DFT results

DD-PBE0 on HSE06 geometries run on hexagonal gallium nitride, gallium vacancy adjacent to a nitrogen vacancy (V_Ga–V_N), charge +2, spin 1, about Cs symmetry, nucleus: Ga with 4 N at 1.87 to 1.97 Å, 4.67 Å from the atom with the most spin (remark: the isotropic part lacks core polarization) finished: ⁶⁹Ga isotropic hyperfine coupling = -12.6 MHz, Ga-69 dipolar hyperfine constant A_dip (A∥ = A_iso + 2A_dip) = 1.08 MHz
r2SCAN on HSE06 geometries run on β-gallium oxide, fluorine-on-oxygen substitution adjacent to a gallium vacancy (F_O–V_Ga), charge +1, spin 3/2, on the Ga site with 4 O at a mean 1.84 Å and the O site with 3 Ga at a mean 1.91 Å, about Cs symmetry, nucleus: Ga with 6 O at 1.91 to 2.12 Å, 4.51 Å from the atom with the most spin (remark: the ground state is unsure; the isotropic part lacks core polarization; in a test radical the isotropic part was over 25% off the all-electron value) finished: ⁶⁹Ga isotropic hyperfine coupling = -28.9 MHz, Ga-69 dipolar hyperfine constant A_dip (A∥ = A_iso + 2A_dip) = 0.37 MHz
PBEsol on HSE06 geometries run on IGZO (InGaZnO4) [#10], indium vacancy (V_In), Ga and Zn ordered in rows, charge -1, spin 1, on the In site with 6 O at a mean 2.19 Å, about C2h symmetry, nucleus: Ga with 5 O at 1.86 to 2.21 Å, 3.97 Å from the atom with the most spin, mean of 4 alike (remark: this charge is never the stable one; the isotropic part lacks core polarization) finished: ⁶⁹Ga isotropic hyperfine coupling = -6.07 MHz, Ga-69 dipolar hyperfine constant A_dip (A∥ = A_iso + 2A_dip) = 0.20 MHz